Calculated properties

tetragonal Ta-W-Rh compound Ta$_{2}$WRh (space group P4/mmm, tetragonal) by r²SCAN -> ε$_{2}$ at 0.5 eV excluding the intraband (Drude) term 51, ε$_{2}$ at 0.75 eV excluding the intraband (Drude) term 46, ε$_{2}$ at 1 eV excluding the intraband (Drude) term 33, ε$_{2}$ at 1.25 eV excluding the intraband (Drude) term 35, ε$_{2}$ at 1.5 eV excluding the intraband (Drude) term 33, ε$_{2}$ at 2 eV excluding the intraband (Drude) term 50
tetragonal Ca-Y-In compound CaY$_{2}$In$_{3}$ (space group P4/mmm, tetragonal) by r²SCAN -> ε$_{2}$ at 3 eV excluding the intraband (Drude) term 10, ε$_{2}$ at 5 eV excluding the intraband (Drude) term 5.4
ScMg (space group P4/nmm) by r²SCAN -> ε$_{2}$ at 0.5 eV excluding the intraband (Drude) term 51, ε$_{2}$ at 0.75 eV excluding the intraband (Drude) term 38, ε$_{2}$ at 1 eV excluding the intraband (Drude) term 32, ε$_{2}$ at 1.25 eV excluding the intraband (Drude) term 36, ε$_{2}$ at 1.5 eV excluding the intraband (Drude) term 29, ε$_{2}$ at 2 eV excluding the intraband (Drude) term 19
rhombohedral Y$_{8}$CP$_{3}$Te$_{4}$ (space group R$\bar{3}$m, rhombohedral) by r2SCAN+rVV10 -> ε$_{2}$ at 0.5 eV excluding the intraband (Drude) term 9.1, ε$_{2}$ at 0.75 eV excluding the intraband (Drude) term 3.0, ε$_{2}$ at 1 eV excluding the intraband (Drude) term 2.5, ε$_{2}$ at 1.25 eV excluding the intraband (Drude) term 2.1, ε$_{2}$ at 1.5 eV excluding the intraband (Drude) term 1.9, ε$_{2}$ at 2 eV excluding the intraband (Drude) term 6.8
Ca2Pd4Sn3Bi (space group P-4m2) by r²SCAN -> ε$_{2}$ at 0.5 eV excluding the intraband (Drude) term 79, ε$_{2}$ at 0.75 eV excluding the intraband (Drude) term 55, ε$_{2}$ at 1 eV excluding the intraband (Drude) term 40, ε$_{2}$ at 1.25 eV excluding the intraband (Drude) term 23, ε$_{2}$ at 1.5 eV excluding the intraband (Drude) term 14, ε$_{2}$ at 2 eV excluding the intraband (Drude) term 8.2
tetragonal Nb-W-Pd compound NbWPd (space group P4/nmm, tetragonal) by r²SCAN -> ε$_{2}$ at 0.5 eV excluding the intraband (Drude) term 50, ε$_{2}$ at 0.75 eV excluding the intraband (Drude) term 35, ε$_{2}$ at 1 eV excluding the intraband (Drude) term 28, ε$_{2}$ at 1.25 eV excluding the intraband (Drude) term 33, ε$_{2}$ at 1.5 eV excluding the intraband (Drude) term 30, ε$_{2}$ at 2 eV excluding the intraband (Drude) term 34
orthorhombic Th-Cd compound Th$_{6}$Cd$_{7}$ (space group Pbam, orthorhombic) by r²SCAN -> ε$_{2}$ at 0.5 eV excluding the intraband (Drude) term 126, ε$_{2}$ at 0.75 eV excluding the intraband (Drude) term 92, ε$_{2}$ at 1 eV excluding the intraband (Drude) term 73, ε$_{2}$ at 1.25 eV excluding the intraband (Drude) term 57, ε$_{2}$ at 1.5 eV excluding the intraband (Drude) term 45, ε$_{2}$ at 2 eV excluding the intraband (Drude) term 27
orthorhombic Hf-Ti-Al compound Hf$_{2}$TiAl (space group Pmma, orthorhombic) by r²SCAN -> ε$_{2}$ at 3 eV excluding the intraband (Drude) term 15, ε$_{2}$ at 5 eV excluding the intraband (Drude) term 10
tetragonal Sc$_{2}$Al$_{2}$Ge$_{2}$C (space group I4/mmm, tetragonal) by r²SCAN -> ε$_{2}$ at 3 eV excluding the intraband (Drude) term 15, ε$_{2}$ at 5 eV excluding the intraband (Drude) term 9.4
tetragonal Ba-Y-Al compound BaY$_{4}$Al$_{5}$ (space group P4/mmm, tetragonal) by r²SCAN -> ε$_{2}$ at 0.5 eV excluding the intraband (Drude) term 32, ε$_{2}$ at 0.75 eV excluding the intraband (Drude) term 17, ε$_{2}$ at 1 eV excluding the intraband (Drude) term 23, ε$_{2}$ at 1.25 eV excluding the intraband (Drude) term 27, ε$_{2}$ at 1.5 eV excluding the intraband (Drude) term 34, ε$_{2}$ at 2 eV excluding the intraband (Drude) term 26
tetragonal Ti$_{2}$Mn$_{2}$CoIrGe$_{2}$ (space group P$\bar{4}$m2, tetragonal) by r²SCAN -> ε$_{2}$ at 3 eV excluding the intraband (Drude) term 33, ε$_{2}$ at 5 eV excluding the intraband (Drude) term 12
MoPt2Ge2Si (space group Pmc21) by r²SCAN -> ε$_{2}$ at 0.5 eV excluding the intraband (Drude) term 21, ε$_{2}$ at 0.75 eV excluding the intraband (Drude) term 11, ε$_{2}$ at 1 eV excluding the intraband (Drude) term 10, ε$_{2}$ at 1.25 eV excluding the intraband (Drude) term 13, ε$_{2}$ at 1.5 eV excluding the intraband (Drude) term 19, ε$_{2}$ at 2 eV excluding the intraband (Drude) term 18
Mg2Rh (space group I4/mmm) by r²SCAN -> ε$_{2}$ at 3 eV excluding the intraband (Drude) term 7.7, ε$_{2}$ at 5 eV excluding the intraband (Drude) term 4.6
SrSc2MgAu4 (space group R-3m) by r²SCAN -> ε$_{2}$ at 0.5 eV excluding the intraband (Drude) term 80, ε$_{2}$ at 0.75 eV excluding the intraband (Drude) term 54, ε$_{2}$ at 1 eV excluding the intraband (Drude) term 48, ε$_{2}$ at 1.25 eV excluding the intraband (Drude) term 43, ε$_{2}$ at 1.5 eV excluding the intraband (Drude) term 21, ε$_{2}$ at 2 eV excluding the intraband (Drude) term 9.8
orthorhombic Ca-Au-Bi compound CaAu$_{10}$Bi (space group Pmmm, orthorhombic) by r²SCAN -> ε$_{2}$ at 0.5 eV excluding the intraband (Drude) term 58, ε$_{2}$ at 0.75 eV excluding the intraband (Drude) term 64, ε$_{2}$ at 1 eV excluding the intraband (Drude) term 47, ε$_{2}$ at 1.25 eV excluding the intraband (Drude) term 31, ε$_{2}$ at 1.5 eV excluding the intraband (Drude) term 24, ε$_{2}$ at 2 eV excluding the intraband (Drude) term 13
CuY<sub>2</sub>B<sub>2</sub> (space group Cmmm) by r²SCAN -> ε$_{2}$ at 0.5 eV excluding the intraband (Drude) term 49, ε$_{2}$ at 0.75 eV excluding the intraband (Drude) term 18, ε$_{2}$ at 1 eV excluding the intraband (Drude) term 15, ε$_{2}$ at 1.25 eV excluding the intraband (Drude) term 12, ε$_{2}$ at 1.5 eV excluding the intraband (Drude) term 8.3, ε$_{2}$ at 2 eV excluding the intraband (Drude) term 7.1
Ru<sub>2</sub>CeSi<sub>2</sub> (space group I4/mmm) by r²SCAN -> ε$_{2}$ at 0.5 eV excluding the intraband (Drude) term 50, ε$_{2}$ at 0.75 eV excluding the intraband (Drude) term 36, ε$_{2}$ at 1 eV excluding the intraband (Drude) term 38, ε$_{2}$ at 1.25 eV excluding the intraband (Drude) term 21, ε$_{2}$ at 1.5 eV excluding the intraband (Drude) term 18, ε$_{2}$ at 2 eV excluding the intraband (Drude) term 18
hexagonal Hf$_{3}$PtAl$_{3}$Si$_{2}$ (hafnium platinum aluminum silicide) (space group P$\bar{6}$2m, hexagonal) by r²SCAN -> ε$_{2}$ at 0.5 eV excluding the intraband (Drude) term 49, ε$_{2}$ at 0.75 eV excluding the intraband (Drude) term 39, ε$_{2}$ at 1 eV excluding the intraband (Drude) term 33, ε$_{2}$ at 1.25 eV excluding the intraband (Drude) term 28, ε$_{2}$ at 1.5 eV excluding the intraband (Drude) term 23, ε$_{2}$ at 2 eV excluding the intraband (Drude) term 25
hexagonal Mg-Rh-Sn compound MgRhSn (space group P$\bar{6}$2m, hexagonal) by r²SCAN -> ε$_{2}$ at 0.5 eV excluding the intraband (Drude) term 68, ε$_{2}$ at 0.75 eV excluding the intraband (Drude) term 51, ε$_{2}$ at 1 eV excluding the intraband (Drude) term 27, ε$_{2}$ at 1.25 eV excluding the intraband (Drude) term 22, ε$_{2}$ at 1.5 eV excluding the intraband (Drude) term 17, ε$_{2}$ at 2 eV excluding the intraband (Drude) term 14
LaVSn3 (space group P63/mmc) by r²SCAN -> ε$_{2}$ at 0.5 eV excluding the intraband (Drude) term 12, ε$_{2}$ at 0.75 eV excluding the intraband (Drude) term 7.9, ε$_{2}$ at 1 eV excluding the intraband (Drude) term 24, ε$_{2}$ at 1.25 eV excluding the intraband (Drude) term 43, ε$_{2}$ at 1.5 eV excluding the intraband (Drude) term 36, ε$_{2}$ at 2 eV excluding the intraband (Drude) term 31
orthorhombic La$_{2}$Te (lanthanum telluride) (space group Cmcm, orthorhombic) by r2SCAN+rVV10 -> ε$_{2}$ at 3 eV excluding the intraband (Drude) term 5.3, ε$_{2}$ at 5 eV excluding the intraband (Drude) term 7.9
MgFeCoP2 (space group I-4m2) by r²SCAN -> ε$_{2}$ at 3 eV excluding the intraband (Drude) term 8.9, ε$_{2}$ at 5 eV excluding the intraband (Drude) term 9.3
orthorhombic Hf$_{4}$ZnN$_{2}$ (hafnium zinc nitride) (space group Cmcm, orthorhombic) by r²SCAN -> ε$_{2}$ at 0.5 eV excluding the intraband (Drude) term 32, ε$_{2}$ at 0.75 eV excluding the intraband (Drude) term 26, ε$_{2}$ at 1 eV excluding the intraband (Drude) term 19, ε$_{2}$ at 1.25 eV excluding the intraband (Drude) term 23, ε$_{2}$ at 1.5 eV excluding the intraband (Drude) term 24, ε$_{2}$ at 2 eV excluding the intraband (Drude) term 16
tetragonal Co$_{2}$NiInN (cobalt nickel indium nitride) (space group P4/mmm, tetragonal) by r²SCAN -> ε$_{2}$ at 0.5 eV excluding the intraband (Drude) term 43, ε$_{2}$ at 0.75 eV excluding the intraband (Drude) term 29, ε$_{2}$ at 1 eV excluding the intraband (Drude) term 18, ε$_{2}$ at 1.25 eV excluding the intraband (Drude) term 15, ε$_{2}$ at 1.5 eV excluding the intraband (Drude) term 16, ε$_{2}$ at 2 eV excluding the intraband (Drude) term 15
tetragonal SrPd$_{2}$Si$_{2}$ (strontium palladium silicide) (space group I4/mmm, tetragonal) by r²SCAN -> ε$_{2}$ at 0.5 eV excluding the intraband (Drude) term 57, ε$_{2}$ at 0.75 eV excluding the intraband (Drude) term 33, ε$_{2}$ at 1 eV excluding the intraband (Drude) term 20, ε$_{2}$ at 1.25 eV excluding the intraband (Drude) term 17, ε$_{2}$ at 1.5 eV excluding the intraband (Drude) term 12, ε$_{2}$ at 2 eV excluding the intraband (Drude) term 7.5
Y2TeS (space group R3m) by r2SCAN+rVV10 -> ε$_{2}$ at 0.5 eV excluding the intraband (Drude) term 43, ε$_{2}$ at 0.75 eV excluding the intraband (Drude) term 48, ε$_{2}$ at 1 eV excluding the intraband (Drude) term 30, ε$_{2}$ at 1.25 eV excluding the intraband (Drude) term 20, ε$_{2}$ at 1.5 eV excluding the intraband (Drude) term 15, ε$_{2}$ at 2 eV excluding the intraband (Drude) term 13
orthorhombic Er$_{2}$CuGe$_{6}$ (erbium copper germanide) (space group Amm2, orthorhombic) by r²SCAN -> ε$_{2}$ at 3 eV excluding the intraband (Drude) term 16, ε$_{2}$ at 5 eV excluding the intraband (Drude) term 8.6
orthorhombic La-Mg-In compound LaMgIn (space group Imma, orthorhombic) by r²SCAN -> ε$_{2}$ at 3 eV excluding the intraband (Drude) term 10, ε$_{2}$ at 5 eV excluding the intraband (Drude) term 6.6
Y3Mg3IrPt2 (space group P-62m) by r²SCAN -> ε$_{2}$ at 3 eV excluding the intraband (Drude) term 12, ε$_{2}$ at 5 eV excluding the intraband (Drude) term 5.6
tetragonal Ba-Mg-Zn-Bi compound Ba$_{2}$MgZnBi$_{4}$ (space group I$\bar{4}$m2, tetragonal) by r2SCAN+rVV10 -> ε$_{2}$ at 3 eV excluding the intraband (Drude) term 15, ε$_{2}$ at 5 eV excluding the intraband (Drude) term 7.5
type-II clathrate RbNa$_{2}$Ge$_{17}$ by r²SCAN -> ε$_{2}$ at 0.5 eV excluding the intraband (Drude) term 48, ε$_{2}$ at 0.75 eV excluding the intraband (Drude) term 19, ε$_{2}$ at 1 eV excluding the intraband (Drude) term 7.4, ε$_{2}$ at 1.25 eV excluding the intraband (Drude) term 3.5, ε$_{2}$ at 1.5 eV excluding the intraband (Drude) term 2.2, ε$_{2}$ at 2 eV excluding the intraband (Drude) term 3.2
Zr6TaZn5 (space group Immm) by r²SCAN -> ε$_{2}$ at 3 eV excluding the intraband (Drude) term 18, ε$_{2}$ at 5 eV excluding the intraband (Drude) term 7.3